Calculated properties

rev-vdW-DF2 run on SiH3CH3 adsorbed at the Ni-terminated (100) face of δ-Ni2Si, with axes b < a < c finished: adsorption-induced change in zero-point energy = -0.01 eV, Bader charge on the adsorbate (net) = 0.05 e, work function shift on adsorption at 1 adsorbate per 1.05 nm² = -0.11 eV, highest-frequency harmonic mode of the adsorbate = 3023 cm-1
PBEsol run on planar-constrained hexagonal h-AlN with 8.33% of the cations replaced by Cr, fully relaxed, single Al44Cr4N48 SQS (remark: not checked against measurements) finished: lattice constant a = 3.318 Å, unit-cell parameter c = 4.126 Å
HSE06 run on wurtzite GaN with 25% Lu on the cation sublattice, fully relaxed, single Ga36Lu12N48 SQS, single domain (remark: not checked against measurements) finished: elastic stiffness coefficient c11 (Voigt notation) = 282 GPa, elastic stiffness coefficient c12 (Voigt notation) = 131 GPa, elastic stiffness coefficient c13 (Voigt notation) = 115 GPa, elastic stiffness coefficient c33 (Voigt notation) = 258 GPa, elastic stiffness coefficient c44 (Voigt notation) = 79 GPa
ωB97M(2)//PBE0-D3(BJ) run on the gas-phase reaction Sc(NCO)3 → Sc(NCO)2 + NCO (remark: not checked against measurements) finished: ΔH_diss(298 K) of the bond = 510.2 kJ mol⁻¹
PBEsol ΔSCF on r²SCAN geometries run on β-Si3N4 (P63/m), N on Si's site, charge -1, atom: N with 2 Si at 1.62 to 1.63 Å, 1.8 Å from the defect (remark: such values missed their lab check) finished: N 1s XPS chemical shift vs. the equivalent site in the defect-free crystal = -2.88 eV, N 1s binding energy minus its site-averaged value in the defect-free lattice = -3.16 eV
ωB97X-D3(BJ) run on TS for the homogeneous vapor-phase exchange of ligands that converts MoBr4 and AlH3 into MoHBr3 and AlH2Br, along the triplet reaction coordinate finished: d(Al–Br) of the forming bond = 2.48 Å, forming-bond Al-Br Mayer BO = 0.56
B2GP-PLYP-D3(BJ)//ωB97X-D3(BJ) run on dissociative electron attachment to gas-phase AlCl2(NSi2H6) producing AlCl2⁻ and NSi2H6 (remark: not checked against measurements) finished: thermochemical onset at 0 K = 2.62 eV
B2GP-PLYP-D3(BJ)//ωB97X-D3(BJ) run on gas-phase dissociative ionization e⁻ + ZnH(OtBu) → Zn(OtBu) + H⁺ + 2 e⁻ (remark: not checked against measurements) finished: thermochemical onset at 0 K = 16.94 eV
r²SCAN+rVV10 run on Zr(NEtMe)4 adsorbed on bare Co(0001), not dissociated, surface concentration 0.68E14 cm-2 (remark: this method missed its lab check) finished: energy of adsorption, negative when adsorption is favorable = -2.60 eV
RPBE-D3//r²SCAN+rVV10 run on atomic F adsorbed on α-cristobalite SiO2(101) with 4.9 OCH3 per nm², coverage 0.61 per nm², reacted: HF (with H from the surface, unbound) (remark: not checked against measurements; other products may be lower) finished: adsorption energy of the reacted state relative to the gas-phase molecule (negative if exothermic) = -2.09 eV
harmonic transition-state theory on r²SCAN+rVV10//rev-vdW-DF2 run on reaction Ta(HI)N* → TaN* + HI* on N-terminated ε-TaN(10-11) (remark: the same calculation in rev-vdW-DF2 missed its lab check on barriers; the saddle is mainly another motion than the bond's breaking; further bonds break past the saddle) finished: log10 k_fwd (s⁻¹) at 200 °C = 8.1, log10 k_fwd (s⁻¹) at 300 °C = 9.0, log10 k_fwd (s⁻¹) at 400 °C = 9.6, lg(k_rev/s⁻¹) at 300 °C, site-normalised, unit coverages = 6.3
PBEsol + Boltzmann transport run on Ge2 Sc1 (No. 63) (remark: the same calculation in r2SCAN missed its lab check) finished: ρ_a(295 K), phonon-limited = 17.4 μΩ·cm, ρ_ph along the b axis at 295 K = 22.9 μΩ·cm, ρ_c(295 K), phonon-limited = 11.6 μΩ·cm, phonon-limited electrical resistivity at 295 K, averaged over directions = 16.0 μΩ·cm
HSE06 on r²SCAN geometries run on amorphous InGaZnO4 quenched at 270 K/ps, Zn atom (bonded to 5 O; 2.33 Å from the defect) at interstitial H (charge +1; as a hydroxyl; nearest metals Zn at 2.3 Å, In at 2.6 Å, Ga at 2.6 Å, Zn at 2.7 Å and In at 3.0 Å) (remark: such values missed their lab check; a learned potential made the glass) finished: ⁶⁷Zn NMR quadrupolar coupling parameter C_Q = 17.4 MHz
r²SCAN ΔSCF on r²SCAN+rVV10 geometries run on clean Mo(110), S atom (bonded to H and C, and to 2 Mo of the surface) of intact adsorbed EtSH, surface concentration Γ = 0.89 nm⁻² (remark: its lab check passed, but had no case like this; at best metastable, as a reacted form is lower) finished: S 2p3/2 core-level binding energy relative to E_F (calibrated against one experimental peak) = 164.02 eV
optB88-vdW//rev-vdW-DF2 run on reaction cyclo[CH(SiCl)CHCHCHCH]* → (Cp)* + SiCl* on Co/Si-terminated CoSi2(110) (remark: the same calculation in rev-vdW-DF2 missed its lab check) finished: E_a from the adsorbed reactant = 0.75 eV
DD-PBE0 on HSE06 geometries run on diamond cubic Si (No. 227), complex of oxygen in an interstitial position and a gold substitutional, charge 0, spin 1/2, about Cs symmetry, nucleus: Si with 4 Si at 2.33 to 2.36 Å, 4.72 Å from the atom with the most spin, mean of 2 alike finished: local spin population from Voronoi analysis = 0.016 electrons